Y2S2Se (space group Immm); r²SCAN; lowest optical phonon at the zone centre (negative if imaginary): 65.22 cm⁻¹
Ca₂Sc₂O₅ (space group P4/mmm, no. 123); r²SCAN; lowest optical phonon at the zone centre (negative if imaginary): -133.7 cm⁻¹; mean electronic relative permittivity: 4.002; long-wavelength refractive index (mean over directions): 2.001; birefringence (extraordinary less ordinary index): -0.051
In₃GaP₄ (space group P3m1, no. 156); MACE-MPA-0 (machine-learned potential); lowest optical phonon at the zone centre (negative if imaginary): 47.46 cm⁻¹
In4AlP4Bi (space group Imm2); GGA-PBEsol; lowest optical phonon at the zone centre (negative if imaginary): 18.76 cm⁻¹; mean lattice thermal conductivity at 300 K: 3.676 W/(m K); mean lattice thermal conductivity at 300 K with a single isotope of each element: 3.681 W/(m K)
MgCd₄O₅ (space group I-4, no. 82); r²SCAN; lowest optical phonon at the zone centre (negative if imaginary): 80.11 cm⁻¹
In₅P₄Sb (space group I-4, no. 82); PET-OMat-S (machine-learned potential); lowest optical phonon at the zone centre (negative if imaginary): 60.67 cm⁻¹; mean lattice thermal conductivity at 300 K: 16.66 W/(m K); lattice thermal conductivity across the c axis at 300 K: 17.05 W/(m K); lattice thermal conductivity along the c axis at 300 K: 15.88 W/(m K); mean lattice thermal conductivity at 300 K with a single isotope of each element: 16.75 W/(m K)
CdAl₂SeTe₃ (space group P1, no. 1); r²SCAN; lowest optical phonon at the zone centre (negative if imaginary): 53.61 cm⁻¹; mean electronic relative permittivity: 6.681; long-wavelength refractive index (mean over directions): 2.585
Ti3GeO8 (space group Pmmm); GGA-PBEsol (remark: doubtful: two programs disagree under PBEsol); lowest optical phonon at the zone centre (negative if imaginary): -78.94 cm⁻¹
V2Te (space group P4/nmm); vdW-DF3-opt1; lowest optical phonon at the zone centre (negative if imaginary): 30.15 cm⁻¹
SrSiF (space group R-3m, no. 166); SOGGA11 (remark: doubtful: it relaxed to a cell whose proportions differ from the given one's by over 8%); lowest optical phonon at the zone centre (negative if imaginary): 65.13 cm⁻¹; mean electronic relative permittivity: 7.642; long-wavelength refractive index (mean over directions): 2.764
LaGaO2S (space group P4mm); rVV10; lowest optical phonon at the zone centre (negative if imaginary): 124.0 cm⁻¹
Sc4Se3SCl4 (space group Fmm2); HSE06+D3(BJ); lowest optical phonon at the zone centre (negative if imaginary): 83.13 cm⁻¹
Pb₃FeNb₂O₉ (space group P-3m1, no. 164), constrained to the Ba₃FeNb₂O₉ lattice; GGA-PBEsol; lowest optical phonon at the zone centre (negative if imaginary): -90.82 cm⁻¹
TaSi₂C₃ (space group P3m1, no. 156), +1% axial strain in the [0001] direction; GGA-PBEsol; lowest optical phonon at the zone centre (negative if imaginary): 83.48 cm⁻¹
La5YO9 (space group P3m1); GGA-PBEsol; lowest optical phonon at the zone centre (negative if imaginary): 51.45 cm⁻¹; mean electronic relative permittivity: 4.841; mean lattice thermal conductivity at 300 K: 2.412 W/(m K); lattice thermal conductivity across the c axis at 300 K: 2.538 W/(m K); lattice thermal conductivity along the c axis at 300 K: 2.161 W/(m K); mean lattice thermal conductivity at 300 K with a single isotope of each element: 2.413 W/(m K)
RbK₄AuP₂ (space group R-3m, no. 166); r²SCAN; lowest optical phonon at the zone centre (negative if imaginary): 45.14 cm⁻¹; mean electronic relative permittivity: 5.357; long-wavelength refractive index (mean over directions): 2.314
NaZnSH (space group R-3m, no. 166); r²SCAN; lowest optical phonon at the zone centre (negative if imaginary): 62.58 cm⁻¹; mean electronic relative permittivity: 4.116; long-wavelength refractive index (mean over directions): 2.029; birefringence (extraordinary less ordinary index): -0.181
CaScZn₄ (space group Pmmm, no. 47), +2% biaxial strain parallel to (001); GGA-PBEsol; lowest optical phonon at the zone centre (negative if imaginary): 84.97 cm⁻¹
IrGaS (space group Pmn2₁, no. 31); PET-OMat-S (machine-learned potential); lowest optical phonon at the zone centre (negative if imaginary): 96.60 cm⁻¹
Nb₂W₅ (space group R-3m, no. 166); PET-MAD-S 1.6 (machine-learned potential); lowest optical phonon at the zone centre (negative if imaginary): 117.2 cm⁻¹
A15-type V₃Ge; PET-OMAD-S (machine-learned potential); lowest optical phonon at the zone centre (negative if imaginary): 136.6 cm⁻¹
2H-carborundum (space group P6₃mc, no. 186), -1.5% axial strain in the [0001] direction; GGA-PBEsol; lowest optical phonon at the zone centre (negative if imaginary): 252.6 cm⁻¹; mean electronic relative permittivity: 7.086; long-wavelength refractive index (mean over directions): 2.662; birefringence (extraordinary less ordinary index): 0.053; vs experiment: unstrained SiC (2H, P63mc): electronic permittivity = 6.51 (in the basal plane), refractive index = 2.6686 (at 500 nm); unstrained SiC (hexagonal (synthetic moissanite), P63mc): size of the birefringence = 0.043 (single crystal, at 589 nm)
Sn₂Ge₂S₃Se (space group Cm, no. 8), +2% biaxial strain parallel to (001); r²SCAN (remark: doubtful: it relaxed to a cell whose proportions differ from the given one's by over 8%); lowest optical phonon at the zone centre (negative if imaginary): 52.44 cm⁻¹
ZrNi₂Si₂ (space group I4/mmm, no. 139); GGA-PBEsol; lowest optical phonon at the zone centre (negative if imaginary): 171.0 cm⁻¹
TaTiVSi6 (space group Fmm2); GGA-PBEsol; lowest optical phonon at the zone centre (negative if imaginary): 114.8 cm⁻¹; electron-phonon coupling constant λ: 0.368; electrons' mean free path at 300 K: 7.184 nm
Zn3Pt6CoNi2 (space group C2/m); GGA-PBEsol; lowest optical phonon at the zone centre (negative if imaginary): 43.07 cm⁻¹
Ti₂CuGe (space group P4/mmm, no. 123), constrained to the Ti₂CuSn lattice; GGA-PBEsol; lowest optical phonon at the zone centre (negative if imaginary): 107.9 cm⁻¹
AuCuSb₂Se₄ (space group I-4, no. 82); GGA-PBEsol; lowest optical phonon at the zone centre (negative if imaginary): -59.46 cm⁻¹
InGa4As2Sb3 (space group R3m), +0.75% uniaxial strain along [0001]; GGA-PBEsol; lowest optical phonon at the zone centre (negative if imaginary): 32.14 cm⁻¹
HfTiSe₂Te₂ (space group P3m1, no. 156); rev-vdW-DF2; lowest optical phonon at the zone centre (negative if imaginary): 27.81 cm⁻¹
Zr₂Ti₃Ir (space group R-3m, no. 166); GGA-PBEsol; lowest optical phonon at the zone centre (negative if imaginary): 104.5 cm⁻¹; resistivity from phonons at 300 K (in the basal plane): 51.86 μΩ cm; resistivity from phonons at 300 K (along c): 37.69 μΩ cm; electron-phonon coupling constant λ: 0.362; electrons' mean free path at 300 K: 3.678 nm
IrCoNi2Si2 (space group P4mm), on the lattice of IrPdNi2Si2; HSE (remark: doubtful: the run may have ended in a false, metastable or unconverged electronic or spin state); lowest optical phonon at the zone centre (negative if imaginary): -477.1 cm⁻¹